Fr5ClF4 (C2/m, No. 12) / r²SCAN+rVV10 shifted to the HSE06 gap / long-wavelength index of refraction 1.63 / high-frequency dielectric constant 2.65 / 589 nm refractive index 1.64 / static electronic birefringence 0.006 / birefringence value (Δn) at λ = 589 nm 0.006 / Abbe no. 59
C11H12Cl2N2OS2 (P-1, No. 2) / r²SCAN+rVV10 shifted to the HSE06 gap / long-wavelength index of refraction 1.81 / high-frequency dielectric constant 3.28 / 589 nm refractive index 1.86 / static electronic birefringence 0.240 / birefringence value (Δn) at λ = 589 nm 0.274 / Abbe no. 22
Cs3AuH4 (Imm2, No. 44) / r²SCAN+rVV10 shifted to the HSE06 gap / long-wavelength index of refraction 2.11 / high-frequency dielectric constant 4.47 / 589 nm refractive index 2.32 / static electronic birefringence 0.122 / birefringence value (Δn) at λ = 589 nm 0.214 / direct-transition absorption onset at α = 1 × 10⁴ cm⁻¹ 2.75 eV
K2SrPbF8 (P2/m, No. 10) / r²SCAN shifted to the HSE06 gap / long-wavelength index of refraction 1.51 / high-frequency dielectric constant 2.29 / 589 nm refractive index 1.53 / static electronic birefringence 0.033 / birefringence value (Δn) at λ = 589 nm 0.036 / Abbe no. 39
KSb(NO3)F3 (Pbca, No. 61) / r²SCAN shifted to the HSE06 gap / long-wavelength index of refraction 1.63 / high-frequency dielectric constant 2.67 / 589 nm refractive index 1.66 / static electronic birefringence 0.021 / birefringence value (Δn) at λ = 589 nm 0.026 / Abbe no. 31
RbTlCl2F2 (Cmcm, No. 63) / r²SCAN+rVV10 shifted to the HSE06 gap / long-wavelength index of refraction 1.68 / high-frequency dielectric constant 2.81 / 589 nm refractive index 1.71 / static electronic birefringence 0.220 / birefringence value (Δn) at λ = 589 nm 0.251 / Abbe no. 25
LaYV2O8 (I-4m2, No. 119) / r²SCAN shifted to the HSE06 gap / long-wavelength index of refraction 2.02 / high-frequency dielectric constant 4.07 / 589 nm refractive index 2.07 / static electronic birefringence 0.163 / birefringence value (Δn) at λ = 589 nm 0.177 / Abbe no. 28
C34H20CaO8 (P-1, No. 2) / r²SCAN+rVV10 shifted to the HSE06 gap / long-wavelength index of refraction 1.71 / high-frequency dielectric constant 2.93 / 589 nm refractive index 1.79 / static electronic birefringence 0.345 / birefringence value (Δn) at λ = 589 nm 0.432 / Abbe no. 11
TlIn2GaSe4 (I222, No. 23) / r²SCAN shifted to the HSE06 gap with spin–orbit coupling / long-wavelength index of refraction 3.10 / high-frequency dielectric constant 9.62 / 589 nm refractive index 3.72 / static electronic birefringence 0.221 / birefringence value (Δn) at λ = 589 nm 0.051 / direct-transition absorption onset at α = 1 × 10⁴ cm⁻¹ 1.71 eV
Na6Sn2Se7 (C2/c, No. 15) / r²SCAN+rVV10 shifted to the HSE06 gap / long-wavelength index of refraction 2.24 / high-frequency dielectric constant 5.00 / 589 nm refractive index 2.43 / static electronic birefringence 0.104 / birefringence value (Δn) at λ = 589 nm 0.169 / direct-transition absorption onset at α = 1 × 10⁴ cm⁻¹ 2.50 eV
green phase BaLu2CuO5 / r²SCAN shifted to the HSE06 gap / long-wavelength index of refraction 2.04 / high-frequency dielectric constant 4.14 / 589 nm refractive index 2.09 / static electronic birefringence 0.085 / birefringence value (Δn) at λ = 589 nm 0.114 / Abbe no. 26
ZnFe2O4 (R3m, No. 160) / r²SCAN+U shifted to the HSE06 gap / long-wavelength index of refraction 2.16 / high-frequency dielectric constant 4.69 / 589 nm refractive index 2.26 / static electronic birefringence 0.051 / birefringence value (Δn) at λ = 589 nm 0.063 / Abbe no. 15; vs experiment: ZnFe2O4 (franklinite, Fd-3m): refractive index 2.36 (at 671 nm, approximate, Li light, natural mineral)
HgGaCl4 (P-1, No. 2) / r²SCAN+rVV10 shifted to the HSE06 gap / long-wavelength index of refraction 1.91 / high-frequency dielectric constant 3.64 / 589 nm refractive index 1.97 / static electronic birefringence 0.218 / birefringence value (Δn) at λ = 589 nm 0.274 / Abbe no. 20
SrPb4Se5 (Immm, No. 71) / r²SCAN+rVV10 shifted to the HSE06 gap / long-wavelength index of refraction 3.54 / high-frequency dielectric constant 12.5 / 589 nm refractive index 4.59 / static electronic birefringence 0.211 / birefringence value (Δn) at λ = 589 nm 0.654 / direct-transition absorption onset at α = 1 × 10⁴ cm⁻¹ 1.52 eV
YHBr3 (P2/c, No. 13) / r²SCAN+rVV10 shifted to the HSE06 gap / long-wavelength index of refraction 1.77 / high-frequency dielectric constant 3.12 / 589 nm refractive index 1.81 / static electronic birefringence 0.048 / birefringence value (Δn) at λ = 589 nm 0.052 / Abbe no. 28
CdGa2Se3S (P1) / r²SCAN+rVV10 shifted to the HSE06 gap / long-wavelength index of refraction 2.51 / high-frequency dielectric constant 6.29 / 589 nm refractive index 2.69 / static electronic birefringence 0.027 / birefringence value (Δn) at λ = 589 nm 0.039 / direct-transition absorption onset at α = 1 × 10⁴ cm⁻¹ 2.67 eV
ordered HgIn0.5Al0.5Cl2 (Cm, No. 8) / r²SCAN+rVV10 shifted to the HSE06 gap / long-wavelength index of refraction 2.62 / high-frequency dielectric constant 6.84 / 589 nm refractive index 2.35 / static electronic birefringence 0.997 / birefringence value (Δn) at λ = 589 nm 0.595 / direct-transition absorption onset at α = 1 × 10⁴ cm⁻¹ 1.15 eV
Na2CeNpCl8 (P-1, No. 2) / r²SCAN+U shifted to the HSE06 gap / long-wavelength index of refraction 1.65 / high-frequency dielectric constant 2.73 / 589 nm refractive index 1.68 / static electronic birefringence 0.075 / birefringence value (Δn) at λ = 589 nm 0.086 / Abbe no. 38
CaMnPa2O8 (Cmmm, No. 65) / r²SCAN shifted to the HSE06 gap / long-wavelength index of refraction 2.23 / high-frequency dielectric constant 4.99 / 589 nm refractive index 2.34 / static electronic birefringence 0.183 / birefringence value (Δn) at λ = 589 nm 0.220 / Abbe no. 13
CuAlSnS4 (Imma) / r²SCAN shifted to the HSE06 gap / long-wavelength index of refraction 2.74 / high-frequency dielectric constant 7.50 / 589 nm refractive index 3.02 / static electronic birefringence 0.095 / birefringence value (Δn) at λ = 589 nm 0.091 / direct-transition absorption onset at α = 1 × 10⁴ cm⁻¹ 1.56 eV
KCeF5 (Immm, No. 71) / r²SCAN shifted to the HSE06 gap / long-wavelength index of refraction 1.41 / high-frequency dielectric constant 1.99 / 589 nm refractive index 1.42 / static electronic birefringence 0.077 / birefringence value (Δn) at λ = 589 nm 0.083 / Abbe no. 45
Ag3UI2Cl6 (C2/m, No. 12) / r²SCAN+U shifted to the HSE06 gap / long-wavelength index of refraction 2.07 / high-frequency dielectric constant 4.30 / 589 nm refractive index 2.56 / static electronic birefringence 0.176 / birefringence value (Δn) at λ = 589 nm 0.499 / direct-transition absorption onset at α = 1 × 10⁴ cm⁻¹ 2.00 eV
Cs2LiMo3F12 (R-3m, No. 166) / r²SCAN+U shifted to the HSE06 gap / long-wavelength index of refraction 1.56 / high-frequency dielectric constant 2.43 / 589 nm refractive index 1.57 / static electronic birefringence 0.036 / birefringence value (Δn) at λ = 589 nm 0.037 / Abbe no. 53
BiSBr (Pnma) / r²SCAN+rVV10 shifted to the HSE06 gap / long-wavelength index of refraction 2.72 / high-frequency dielectric constant 7.38 / 589 nm refractive index 2.97 / static electronic birefringence 0.101 / birefringence value (Δn) at λ = 589 nm 0.107 / direct-transition absorption onset at α = 1 × 10⁴ cm⁻¹ 2.73 eV
Li5(PO4)F2 (Amm2, No. 38) / r²SCAN shifted to the HSE06 gap / long-wavelength index of refraction 1.51 / high-frequency dielectric constant 2.29 / 589 nm refractive index 1.52 / static electronic birefringence 0.011 / birefringence value (Δn) at λ = 589 nm 0.011 / Abbe no. 93
Li2EuScF8 (I-4, No. 82) / r²SCAN shifted to the HSE06 gap / long-wavelength index of refraction 1.47 / high-frequency dielectric constant 2.15 / 589 nm refractive index 1.47 / static electronic birefringence 0.013 / birefringence value (Δn) at λ = 589 nm 0.014 / Abbe no. 110
Li2TeCl6 (P-31m, No. 162) / r²SCAN+rVV10 shifted to the HSE06 gap / long-wavelength index of refraction 2.12 / high-frequency dielectric constant 4.49 / 589 nm refractive index 2.24 / static electronic birefringence 0.064 / birefringence value (Δn) at λ = 589 nm 0.066 / Abbe no. 11
ordered Ba0.5Ca0.5ZrO3 (Imm2, No. 44) / r²SCAN shifted to the HSE06 gap / long-wavelength index of refraction 2.02 / high-frequency dielectric constant 4.07 / 589 nm refractive index 2.06 / static electronic birefringence 0.005 / birefringence value (Δn) at λ = 589 nm 0.004 / Abbe no. 37
ordered KBiSe0.5S1.5 (P1, No. 1) / r²SCAN+rVV10 shifted to the HSE06 gap / long-wavelength index of refraction 2.59 / high-frequency dielectric constant 6.70 / 589 nm refractive index 3.12 / static electronic birefringence 0.421 / birefringence value (Δn) at λ = 589 nm 0.973 / direct-transition absorption onset at α = 1 × 10⁴ cm⁻¹ 2.09 eV
Rb6Br5F (C2/m, No. 12) / r²SCAN+rVV10 shifted to the HSE06 gap / long-wavelength index of refraction 1.59 / high-frequency dielectric constant 2.54 / 589 nm refractive index 1.61 / static electronic birefringence 0.001 / birefringence value (Δn) at λ = 589 nm 0.002 / Abbe no. 40
CdInAlCl6 (P312, No. 149) / r²SCAN+rVV10 shifted to the HSE06 gap / long-wavelength index of refraction 1.85 / high-frequency dielectric constant 3.43 / 589 nm refractive index 1.90 / static electronic birefringence 0.005 / birefringence value (Δn) at λ = 589 nm 0.006 / Abbe no. 23
PbCoBr4 (Cmcm) / r²SCAN+U+rVV10 shifted to the HSE06 gap / long-wavelength index of refraction 2.04 / high-frequency dielectric constant 4.16 / 589 nm refractive index 2.12 / static electronic birefringence 0.091 / birefringence value (Δn) at λ = 589 nm 0.104 / Abbe no. 16